Relaxed structures from a DFT study of these cases:
- the etch step (*Ge)2(*GeH)GeBr + Br2(g) → (*Ge)2GeBr2 + *GeHBr (Br2 breaking the Ge-Ge dimer bond) on Ge(100)-(2×1), with one H on each dimer atom
- the etch step Br2(g) → Br (on a further H) + Br (on the site's own Ge and its neighbour Ge), with the surface's Ge-Ge (the named bond) and Ge-H parted, which frees HBr (the first reaction of Br2 near the Ge-Ge dimer bond of (*Ge)2(*GeH)GeBr) on Ge(100)-(2×1), with one H on each dimer atom

They can include metastable forms, forms that only their symmetry keeps from distorting, and reference structures, such as a clean host or a free molecule. Many lattices were held, and may come from another functional. Learned potentials proposed many of the starting structures, and made any amorphous part.

A slab (3 Br, 56 Ge and 23 H atoms), relaxed in r2SCAN+rVV10 with the first 32 atoms held:
82
Lattice="11.3135 0 0 0 11.3135 0 0 0 27.5" pbc="T T F"
H 3.677 0.849 6.007
H 9.331 0.846 6
H 4.808 1.98 6.007
H 10.467 1.982 6
H 0.846 3.674 6
H 6.505 3.677 6.007
H 1.982 4.811 6
H 7.637 4.808 6.007
H 3.674 6.503 6
H 9.334 6.505 6.007
H 4.811 7.639 6
H 10.465 7.637 6.007
H 0.849 9.334 6.007
H 6.503 9.331 6
H 1.98 10.465 6.007
H 7.639 10.467 6
Ge 2.828 0 6.937
Ge 8.485 0 6.937
Ge 0 2.828 6.937
Ge 5.657 2.828 6.937
Ge 2.828 5.657 6.937
Ge 8.485 5.657 6.937
Ge 0 8.485 6.937
Ge 5.657 8.485 6.937
Ge 1.414 1.414 8.352
Ge 7.071 1.414 8.352
Ge 4.243 4.243 8.352
Ge 9.899 4.243 8.352
Ge 1.414 7.071 8.352
Ge 7.071 7.071 8.352
Ge 4.243 9.899 8.352
Ge 9.899 9.899 8.352
Ge 11.289 0.023 9.764
Ge 8.506 2.806 9.765
Ge 2.807 2.852 9.765
Ge 0.022 5.634 9.76
Ge 5.633 5.68 9.762
Ge 2.847 8.465 9.765
Ge 8.462 8.509 9.763
Ge 5.679 11.294 9.76
Ge 4.244 1.413 11.095
Ge 7.066 4.242 11.093
Ge 9.902 7.072 11.088
Ge 1.411 9.901 11.096
Ge 9.898 1.413 11.267
Ge 1.411 4.243 11.262
Ge 4.242 7.071 11.263
Ge 7.071 9.905 11.26
Ge 2.828 0 12.46
Ge 5.659 2.826 12.468
Ge 8.491 5.652 12.452
Ge 11.311 8.485 12.462
Ge 0.004 2.826 12.727
Ge 2.817 5.663 12.725
Ge 5.646 8.502 12.717
Ge 8.484 11.312 12.733
Ge 1.497 1.331 14.021
Ge 6.985 1.487 14.035
Ge 4.281 4.14 14.022
Ge 9.825 4.325 14.018
Ge 7.169 7.026 13.994
Ge 1.331 7.157 14.028
Ge 9.982 9.817 14.025
Ge 4.16 9.989 14.027
Ge 6.211 5.109 15.177
Ge 5.127 0.525 15.309
Ge 3.348 2.281 15.315
Ge 7.983 3.338 15.288
Ge 10.784 6.185 15.291
Ge 9.021 7.956 15.296
Ge 2.302 9.016 15.292
Ge 0.532 10.783 15.287
H 5.515 0.124 16.746
H 2.937 2.681 16.746
H 11.159 5.798 16.739
H 8.614 8.335 16.737
H 2.685 8.633 16.739
H 0.148 11.168 16.734
H 8.327 3.026 16.752
Br 5.642 5.782 17.394
Br 5.585 3.083 18.621
Br 5.541 0.969 19.634

A slab (3 Br, 56 Ge and 23 H atoms), relaxed in r2SCAN+rVV10 with the first 32 atoms held:
82
Lattice="11.3135 0 0 0 11.3135 0 0 0 27.5" pbc="T T F"
H 3.677 0.849 6.007
H 9.331 0.846 6
H 4.808 1.98 6.007
H 10.467 1.982 6
H 0.846 3.674 6
H 6.505 3.677 6.007
H 1.982 4.811 6
H 7.637 4.808 6.007
H 3.674 6.503 6
H 9.334 6.505 6.007
H 4.811 7.639 6
H 10.465 7.637 6.007
H 0.849 9.334 6.007
H 6.503 9.331 6
H 1.98 10.465 6.007
H 7.639 10.467 6
Ge 2.828 0 6.937
Ge 8.485 0 6.937
Ge 0 2.828 6.937
Ge 5.657 2.828 6.937
Ge 2.828 5.657 6.937
Ge 8.485 5.657 6.937
Ge 0 8.485 6.937
Ge 5.657 8.485 6.937
Ge 1.414 1.414 8.352
Ge 7.071 1.414 8.352
Ge 4.243 4.243 8.352
Ge 9.899 4.243 8.352
Ge 1.414 7.071 8.352
Ge 7.071 7.071 8.352
Ge 4.243 9.899 8.352
Ge 9.899 9.899 8.352
Ge 11.29 0.024 9.763
Ge 8.507 2.806 9.766
Ge 2.805 2.851 9.763
Ge 0.021 5.634 9.76
Ge 5.637 5.679 9.763
Ge 2.85 8.463 9.764
Ge 8.465 8.504 9.765
Ge 5.68 11.291 9.757
Ge 4.246 1.413 11.087
Ge 7.074 4.245 11.097
Ge 9.898 7.065 11.098
Ge 1.414 9.902 11.093
Ge 9.899 1.415 11.268
Ge 1.406 4.24 11.26
Ge 4.245 7.07 11.262
Ge 7.071 9.901 11.257
Ge 5.658 2.825 12.456
Ge 8.495 5.643 12.476
Ge 0.002 8.484 12.459
Ge 2.836 11.312 12.456
Ge 8.477 0.003 12.726
Ge 11.309 2.83 12.735
Ge 2.82 5.656 12.714
Ge 5.66 8.49 12.721
Ge 1.509 1.342 14.011
Ge 6.987 1.496 14.025
Ge 4.295 4.147 14.005
Ge 7.164 7.009 14.017
Ge 1.329 7.143 14.018
Ge 9.955 9.802 14.015
Ge 4.173 9.986 14.021
Ge 9.824 4.314 14.057
Ge 6.192 5.109 15.218
Ge 0.553 10.753 15.211
Ge 5.127 0.536 15.296
Ge 3.354 2.298 15.303
Ge 7.958 3.338 15.305
Ge 10.796 6.184 15.306
Ge 9.021 7.943 15.309
Ge 2.331 8.985 15.281
H 5.512 0.155 16.743
H 2.969 2.694 16.742
H 11.2 5.824 16.748
H 8.636 8.341 16.75
H 2.684 8.632 16.741
H 0.163 11.124 16.721
H 8.245 3.002 16.771
Br 5.574 5.696 17.4
Br 11.029 1.596 17.516
Br 10.481 3.568 18.738

A slab (3 Br, 56 Ge and 23 H atoms), relaxed in r2SCAN+rVV10 with the first 32 atoms held:
82
Lattice="11.3135 0 0 0 11.3135 0 0 0 27.5" pbc="T T F"
H 3.677 0.849 6.007
H 9.331 0.846 6
H 4.808 1.98 6.007
H 10.467 1.982 6
H 0.846 3.674 6
H 6.505 3.677 6.007
H 1.982 4.811 6
H 7.637 4.808 6.007
H 3.674 6.503 6
H 9.334 6.505 6.007
H 4.811 7.639 6
H 10.465 7.637 6.007
H 0.849 9.334 6.007
H 6.503 9.331 6
H 1.98 10.465 6.007
H 7.639 10.467 6
Ge 2.828 0 6.937
Ge 8.485 0 6.937
Ge 0 2.828 6.937
Ge 5.657 2.828 6.937
Ge 2.828 5.657 6.937
Ge 8.485 5.657 6.937
Ge 0 8.485 6.937
Ge 5.657 8.485 6.937
Ge 1.414 1.414 8.352
Ge 7.071 1.414 8.352
Ge 4.243 4.243 8.352
Ge 9.899 4.243 8.352
Ge 1.414 7.071 8.352
Ge 7.071 7.071 8.352
Ge 4.243 9.899 8.352
Ge 9.899 9.899 8.352
Ge 11.291 0.025 9.763
Ge 8.509 2.804 9.764
Ge 2.804 2.853 9.764
Ge 0.018 5.637 9.762
Ge 5.636 5.68 9.762
Ge 2.848 8.467 9.764
Ge 8.465 8.505 9.765
Ge 5.678 11.293 9.762
Ge 4.236 1.409 11.091
Ge 7.077 4.246 11.094
Ge 9.901 7.073 11.1
Ge 1.412 9.905 11.096
Ge 9.899 1.415 11.27
Ge 1.405 4.241 11.263
Ge 4.246 7.074 11.26
Ge 7.07 9.903 11.263
Ge 5.655 2.828 12.449
Ge 2.826 0.001 12.469
Ge 8.495 5.65 12.473
Ge 11.31 8.496 12.464
Ge -0.001 2.825 12.74
Ge 2.813 5.67 12.71
Ge 5.654 8.496 12.728
Ge 8.493 11.305 12.736
Ge 1.493 1.328 14.035
Ge 6.971 1.474 14.014
Ge 4.285 4.148 13.988
Ge 7.173 7.02 14.018
Ge 1.329 7.161 14.013
Ge 9.982 9.811 14.047
Ge 4.156 9.982 14.033
Ge 9.835 4.33 14.052
Ge 6.152 5.141 15.21
Ge 5.118 0.532 15.302
Ge 3.352 2.303 15.3
Ge 7.933 3.359 15.259
Ge 10.812 6.193 15.311
Ge 9.029 7.945 15.324
Ge 2.303 9.004 15.299
Ge 0.536 10.777 15.307
H 5.522 0.165 16.747
H 2.973 2.713 16.739
H 8.253 2.94 16.742
H 11.272 5.834 16.736
H 2.685 8.607 16.741
H 8.624 8.322 16.764
H 0.153 11.165 16.754
Br 5.397 5.774 17.333
Br 8.926 4.487 18.133
Br 9.706 6.109 19.642

A slab (3 Br, 56 Ge and 23 H atoms), relaxed in r2SCAN+rVV10 with the first 32 atoms held:
82
Lattice="11.3135 0 0 0 11.3135 0 0 0 27.5" pbc="T T F"
H 3.677 0.849 6.007
H 9.331 0.846 6
H 4.808 1.98 6.007
H 10.467 1.982 6
H 0.846 3.674 6
H 6.505 3.677 6.007
H 1.982 4.811 6
H 7.637 4.808 6.007
H 3.674 6.503 6
H 9.334 6.505 6.007
H 4.811 7.639 6
H 10.465 7.637 6.007
H 0.849 9.334 6.007
H 6.503 9.331 6
H 1.98 10.465 6.007
H 7.639 10.467 6
Ge 2.828 0 6.937
Ge 8.485 0 6.937
Ge 0 2.828 6.937
Ge 5.657 2.828 6.937
Ge 2.828 5.657 6.937
Ge 8.485 5.657 6.937
Ge 0 8.485 6.937
Ge 5.657 8.485 6.937
Ge 1.414 1.414 8.352
Ge 7.071 1.414 8.352
Ge 4.243 4.243 8.352
Ge 9.899 4.243 8.352
Ge 1.414 7.071 8.352
Ge 7.071 7.071 8.352
Ge 4.243 9.899 8.352
Ge 9.899 9.899 8.352
Ge 11.297 0.018 9.765
Ge 2.821 2.848 9.762
Ge 8.515 2.799 9.765
Ge 0.006 5.646 9.758
Ge 5.627 5.685 9.764
Ge 2.846 8.47 9.771
Ge 8.469 8.489 9.766
Ge 5.676 11.298 9.757
Ge 4.255 1.419 11.113
Ge 7.079 4.253 11.082
Ge 9.893 7.059 11.131
Ge 1.405 9.893 11.114
Ge 1.42 4.258 11.221
Ge 7.063 9.893 11.228
Ge 9.902 1.405 11.267
Ge 4.244 7.078 11.275
Ge 2.832 0.002 12.469
Ge 5.696 2.848 12.473
Ge 8.453 5.64 12.508
Ge 11.299 8.482 12.495
Ge 0.037 2.844 12.683
Ge 2.777 5.69 12.716
Ge 5.659 8.51 12.728
Ge 8.506 11.244 12.697
Ge 1.485 1.339 14.01
Ge 6.977 1.399 13.971
Ge 4.236 4.117 13.971
Ge 9.929 4.387 13.999
Ge 7.311 7.182 14.045
Ge 4.139 9.977 14.048
Ge 1.296 7.156 14.079
Ge 9.903 9.728 14.07
Ge 5.747 5.638 15.149
Ge 8.53 2.805 15.21
Ge 0.453 10.81 15.239
Ge 5.121 0.518 15.313
Ge 3.344 2.277 15.314
Ge 2.235 9.066 15.299
Ge 10.715 6.274 15.374
Ge 8.932 8.091 15.718
H 9.269 2.043 16.328
H 2.977 2.713 16.748
Br 7.146 4.182 16.734
H 11.215 5.715 16.73
H 0.108 11.218 16.691
H 5.545 0.162 16.754
H 2.552 8.784 16.779
Br 4.558 6.649 16.87
H 8.319 7.742 17.827
Br 7.998 7.262 19.191

A slab (3 Br, 56 Ge and 23 H atoms), relaxed in r2SCAN+rVV10 with the first 32 atoms held:
82
Lattice="11.3135 0 0 0 11.3135 0 0 0 27.5" pbc="T T F"
H 3.677 0.849 6.007
H 9.331 0.846 6
H 4.808 1.98 6.007
H 10.467 1.982 6
H 0.846 3.674 6
H 6.505 3.677 6.007
H 1.982 4.811 6
H 7.637 4.808 6.007
H 3.674 6.503 6
H 9.334 6.505 6.007
H 4.811 7.639 6
H 10.465 7.637 6.007
H 0.849 9.334 6.007
H 6.503 9.331 6
H 1.98 10.465 6.007
H 7.639 10.467 6
Ge 2.828 0 6.937
Ge 8.485 0 6.937
Ge 0 2.828 6.937
Ge 5.657 2.828 6.937
Ge 2.828 5.657 6.937
Ge 8.485 5.657 6.937
Ge 0 8.485 6.937
Ge 5.657 8.485 6.937
Ge 1.414 1.414 8.352
Ge 7.071 1.414 8.352
Ge 4.243 4.243 8.352
Ge 9.899 4.243 8.352
Ge 1.414 7.071 8.352
Ge 7.071 7.071 8.352
Ge 4.243 9.899 8.352
Ge 9.899 9.899 8.352
Ge 11.289 0.02 9.761
Ge 2.808 2.85 9.759
Ge 8.511 2.798 9.762
Ge 0.026 5.639 9.766
Ge 5.635 5.678 9.757
Ge 2.843 8.461 9.77
Ge 8.466 8.508 9.762
Ge 5.685 11.292 9.761
Ge 4.249 1.415 11.086
Ge 7.071 4.237 11.082
Ge 9.901 7.081 11.105
Ge 1.403 9.903 11.108
Ge 9.899 1.402 11.266
Ge 1.412 4.235 11.257
Ge 4.249 7.072 11.259
Ge 7.085 9.904 11.261
Ge 8.492 5.639 12.444
Ge 5.667 2.823 12.458
Ge 0.003 8.483 12.502
Ge 2.844 11.31 12.451
Ge 0.006 2.811 12.717
Ge 2.829 5.652 12.707
Ge 5.669 8.493 12.71
Ge 8.489 11.308 12.752
Ge 1.512 1.327 14.004
Ge 6.987 1.495 14.04
Ge 4.303 4.149 14.007
Ge 9.825 4.302 14.001
Ge 7.17 7.002 13.987
Ge 1.351 7.131 14.035
Ge 4.184 9.981 14.007
Ge 9.973 9.825 14.125
Ge 6.204 5.117 15.212
Ge 5.119 0.527 15.293
Ge 3.355 2.293 15.289
Ge 7.975 3.353 15.283
Ge 10.812 6.134 15.28
Ge 9.03 7.875 15.314
Ge 2.356 8.979 15.277
Ge 0.618 10.768 15.304
H 5.459 0.124 16.74
H 2.962 2.687 16.729
H 8.33 3.061 16.744
H 11.173 5.745 16.731
H 2.739 8.608 16.726
Br 8.71 11.126 16.748
H 8.62 8.141 16.773
H 0.361 11.164 16.77
Br 5.633 5.725 17.403
Br 7.699 0.82 18.631

A slab (3 Br, 56 Ge and 23 H atoms), relaxed in r2SCAN+rVV10 with the first 32 atoms held:
82
Lattice="11.3135 0 0 0 11.3135 0 0 0 27.5" pbc="T T F"
H 3.677 0.849 6.007
H 9.331 0.846 6
H 4.808 1.98 6.007
H 10.467 1.982 6
H 0.846 3.674 6
H 6.505 3.677 6.007
H 1.982 4.811 6
H 7.637 4.808 6.007
H 3.674 6.503 6
H 9.334 6.505 6.007
H 4.811 7.639 6
H 10.465 7.637 6.007
H 0.849 9.334 6.007
H 6.503 9.331 6
H 1.98 10.465 6.007
H 7.639 10.467 6
Ge 2.828 0 6.937
Ge 8.485 0 6.937
Ge 0 2.828 6.937
Ge 5.657 2.828 6.937
Ge 2.828 5.657 6.937
Ge 8.485 5.657 6.937
Ge 0 8.485 6.937
Ge 5.657 8.485 6.937
Ge 1.414 1.414 8.352
Ge 7.071 1.414 8.352
Ge 4.243 4.243 8.352
Ge 9.899 4.243 8.352
Ge 1.414 7.071 8.352
Ge 7.071 7.071 8.352
Ge 4.243 9.899 8.352
Ge 9.899 9.899 8.352
Ge 11.29 0.022 9.764
Ge 8.506 2.806 9.765
Ge 2.807 2.852 9.765
Ge 0.023 5.634 9.759
Ge 5.633 5.68 9.762
Ge 2.847 8.464 9.765
Ge 8.461 8.51 9.763
Ge 5.679 11.295 9.76
Ge 4.244 1.414 11.096
Ge 7.067 4.242 11.093
Ge 9.903 7.073 11.087
Ge 1.412 9.899 11.097
Ge 9.899 1.414 11.266
Ge 1.411 4.243 11.261
Ge 4.241 7.071 11.263
Ge 7.071 9.907 11.26
Ge 2.828 0 12.46
Ge 5.659 2.827 12.469
Ge 8.492 5.652 12.45
Ge 11.312 8.483 12.465
Ge 8.485 -0.001 12.733
Ge 0.005 2.826 12.727
Ge 2.817 5.664 12.725
Ge 5.646 8.503 12.716
Ge 1.497 1.331 14.021
Ge 6.984 1.487 14.035
Ge 4.281 4.141 14.023
Ge 9.825 4.325 14.018
Ge 7.17 7.027 13.99
Ge 1.331 7.155 14.031
Ge 9.982 9.817 14.026
Ge 4.16 9.988 14.026
Ge 6.212 5.111 15.175
Ge 5.127 0.525 15.308
Ge 3.348 2.281 15.315
Ge 7.982 3.338 15.287
Ge 10.781 6.184 15.293
Ge 9.019 7.957 15.295
Ge 2.302 9.016 15.293
Ge 0.531 10.784 15.288
H 5.515 0.123 16.745
H 2.936 2.68 16.746
H 11.151 5.796 16.743
H 8.61 8.335 16.736
H 2.685 8.634 16.74
H 0.147 11.169 16.734
H 8.326 3.027 16.751
Br 5.653 5.788 17.393
Br 5.569 3.092 18.617
Br 5.491 0.976 19.624

A slab (3 Br, 56 Ge and 23 H atoms), relaxed in r2SCAN+rVV10 with the first 32 atoms held:
82
Lattice="11.3135 0 0 0 11.3135 0 0 0 27.5" pbc="T T F"
H 3.677 0.849 6.007
H 9.331 0.846 6
H 4.808 1.98 6.007
H 10.467 1.982 6
H 0.846 3.674 6
H 6.505 3.677 6.007
H 1.982 4.811 6
H 7.637 4.808 6.007
H 3.674 6.503 6
H 9.334 6.505 6.007
H 4.811 7.639 6
H 10.465 7.637 6.007
H 0.849 9.334 6.007
H 6.503 9.331 6
H 1.98 10.465 6.007
H 7.639 10.467 6
Ge 2.828 0 6.937
Ge 8.485 0 6.937
Ge 0 2.828 6.937
Ge 5.657 2.828 6.937
Ge 2.828 5.657 6.937
Ge 8.485 5.657 6.937
Ge 0 8.485 6.937
Ge 5.657 8.485 6.937
Ge 1.414 1.414 8.352
Ge 7.071 1.414 8.352
Ge 4.243 4.243 8.352
Ge 9.899 4.243 8.352
Ge 1.414 7.071 8.352
Ge 7.071 7.071 8.352
Ge 4.243 9.899 8.352
Ge 9.899 9.899 8.352
Ge 11.289 0.024 9.763
Ge 8.507 2.805 9.765
Ge 2.809 2.852 9.766
Ge 0.023 5.634 9.76
Ge 5.632 5.679 9.762
Ge 2.849 8.465 9.764
Ge 8.462 8.51 9.763
Ge 5.679 11.292 9.761
Ge 4.248 1.416 11.098
Ge 7.069 4.243 11.093
Ge 9.901 7.072 11.087
Ge 1.41 9.898 11.095
Ge 9.897 1.413 11.266
Ge 1.412 4.244 11.262
Ge 4.241 7.069 11.262
Ge 7.07 9.904 11.262
Ge 2.823 0.007 12.458
Ge 5.665 2.827 12.474
Ge 8.487 5.657 12.452
Ge -0.001 8.481 12.463
Ge -0.001 2.83 12.724
Ge 2.822 5.661 12.727
Ge 5.657 8.484 12.719
Ge 8.487 11.308 12.734
Ge 1.487 1.332 14.023
Ge 7.011 1.496 14.045
Ge 4.302 4.154 14.023
Ge 9.818 4.326 14.011
Ge 7.166 7.008 14.012
Ge 1.325 7.148 14.029
Ge 9.981 9.811 14.025
Ge 4.141 9.955 14.008
Ge 5.097 0.534 15.237
Ge 6.204 5.114 15.236
Ge 3.337 2.304 15.3
Ge 7.988 3.354 15.303
Ge 10.777 6.18 15.292
Ge 9.017 7.955 15.301
Ge 2.288 9.008 15.297
Ge 0.526 10.783 15.29
H 5.434 0.063 16.716
H 11.156 5.788 16.738
H 8.62 8.341 16.741
H 2.69 8.633 16.74
H 0.14 11.17 16.735
H 2.982 2.663 16.756
H 8.387 3.051 16.752
Br 5.619 5.72 17.416
Br 6.309 1.284 18.148
Br 7.386 2.486 19.87

A slab (3 Br, 56 Ge and 23 H atoms), relaxed in r2SCAN+rVV10 with the first 32 atoms held:
82
Lattice="11.3135 0 0 0 11.3135 0 0 0 27.5" pbc="T T F"
H 3.677 0.849 6.007
H 9.331 0.846 6
H 4.808 1.98 6.007
H 10.467 1.982 6
H 0.846 3.674 6
H 6.505 3.677 6.007
H 1.982 4.811 6
H 7.637 4.808 6.007
H 3.674 6.503 6
H 9.334 6.505 6.007
H 4.811 7.639 6
H 10.465 7.637 6.007
H 0.849 9.334 6.007
H 6.503 9.331 6
H 1.98 10.465 6.007
H 7.639 10.467 6
Ge 2.828 0 6.937
Ge 8.485 0 6.937
Ge 0 2.828 6.937
Ge 5.657 2.828 6.937
Ge 2.828 5.657 6.937
Ge 8.485 5.657 6.937
Ge 0 8.485 6.937
Ge 5.657 8.485 6.937
Ge 1.414 1.414 8.352
Ge 7.071 1.414 8.352
Ge 4.243 4.243 8.352
Ge 9.899 4.243 8.352
Ge 1.414 7.071 8.352
Ge 7.071 7.071 8.352
Ge 4.243 9.899 8.352
Ge 9.899 9.899 8.352
Ge 11.293 0.025 9.762
Ge 2.806 2.848 9.763
Ge 8.514 2.804 9.764
Ge 0.022 5.63 9.761
Ge 5.635 5.679 9.758
Ge 2.85 8.471 9.77
Ge 8.463 8.507 9.758
Ge 5.673 11.291 9.766
Ge 4.233 1.415 11.107
Ge 7.076 4.245 11.084
Ge 9.899 7.068 11.086
Ge 1.412 9.913 11.109
Ge 9.913 1.417 11.268
Ge 1.409 4.23 11.262
Ge 4.242 7.067 11.259
Ge 7.076 9.903 11.255
Ge 5.672 2.825 12.45
Ge 2.824 0.008 12.502
Ge 8.491 5.651 12.457
Ge 0.004 8.475 12.451
Ge 2.821 5.648 12.71
Ge 5.659 8.489 12.708
Ge 8.502 11.309 12.717
Ge 0.005 2.828 12.755
Ge 7.013 1.49 14.003
Ge 4.311 4.149 13.995
Ge 9.819 4.331 14.039
Ge 7.165 7.015 14.003
Ge 1.333 7.134 14.005
Ge 9.986 9.804 14.007
Ge 4.177 9.971 14.028
Ge 1.485 1.346 14.133
Ge 6.201 5.115 15.211
Ge 5.178 0.504 15.279
Ge 3.438 2.288 15.322
Ge 7.963 3.343 15.282
Ge 10.787 6.197 15.292
Ge 9.021 7.958 15.287
Ge 2.334 8.963 15.274
Ge 0.543 10.698 15.31
H 5.57 0.134 16.726
H 8.257 2.993 16.746
H 11.183 5.858 16.741
H 8.628 8.35 16.727
H 2.708 8.574 16.721
Br 0.19 2.616 16.752
H 3.179 2.692 16.783
H 0.148 10.958 16.776
Br 5.612 5.691 17.406
Br 10.492 3.63 18.629

A slab (3 Br, 56 Ge and 23 H atoms), relaxed in r2SCAN+rVV10 with the first 32 atoms held:
82
Lattice="11.3135 0 0 0 11.3135 0 0 0 27.5" pbc="T T F"
H 3.677 0.849 6.007
H 9.331 0.846 6
H 4.808 1.98 6.007
H 10.467 1.982 6
H 0.846 3.674 6
H 6.505 3.677 6.007
H 1.982 4.811 6
H 7.637 4.808 6.007
H 3.674 6.503 6
H 9.334 6.505 6.007
H 4.811 7.639 6
H 10.465 7.637 6.007
H 0.849 9.334 6.007
H 6.503 9.331 6
H 1.98 10.465 6.007
H 7.639 10.467 6
Ge 2.828 0 6.937
Ge 8.485 0 6.937
Ge 0 2.828 6.937
Ge 5.657 2.828 6.937
Ge 2.828 5.657 6.937
Ge 8.485 5.657 6.937
Ge 0 8.485 6.937
Ge 5.657 8.485 6.937
Ge 1.414 1.414 8.352
Ge 7.071 1.414 8.352
Ge 4.243 4.243 8.352
Ge 9.899 4.243 8.352
Ge 1.414 7.071 8.352
Ge 7.071 7.071 8.352
Ge 4.243 9.899 8.352
Ge 9.899 9.899 8.352
Ge 11.288 0.025 9.769
Ge 2.839 2.843 9.764
Ge 8.514 2.8 9.766
Ge 0.007 5.643 9.753
Ge 5.629 5.685 9.771
Ge 2.846 8.466 9.766
Ge 8.471 8.475 9.765
Ge 5.671 11.308 9.752
Ge 4.283 1.433 11.138
Ge 7.074 4.241 11.094
Ge 9.881 7.032 11.14
Ge 1.412 9.901 11.098
Ge 1.43 4.261 11.196
Ge 7.052 9.883 11.196
Ge 9.897 1.416 11.279
Ge 4.235 7.079 11.274
Ge 2.84 0.007 12.458
Ge 5.713 2.867 12.54
Ge 8.449 5.6 12.54
Ge 11.304 8.477 12.461
Ge 0.048 2.882 12.666
Ge 2.776 5.677 12.707
Ge 5.639 8.537 12.705
Ge 8.432 11.264 12.668
Ge 1.497 1.364 13.972
Ge 4.227 4.155 14.004
Ge 7.16 7.088 14
Ge 9.95 9.82 13.979
Ge 6.988 1.411 14.055
Ge 9.903 4.324 14.057
Ge 1.317 7.179 14.053
Ge 4.138 9.995 14.051
H 9.988 1.324 14.74
Ge 8.936 2.376 15.181
Ge 0.472 10.845 15.21
Ge 5.102 0.53 15.339
Ge 3.33 2.292 15.312
Ge 5.683 5.635 15.286
Ge 10.783 6.211 15.339
Ge 9.021 7.984 15.312
Ge 2.219 9.097 15.287
H 2.929 2.703 16.745
Br 4.392 6.92 16.741
H 8.604 8.383 16.744
H 0.085 11.236 16.651
H 5.483 0.153 16.785
Br 6.928 4.404 16.823
H 11.159 5.832 16.786
H 2.457 8.861 16.789
Br 9.232 2.077 17.486
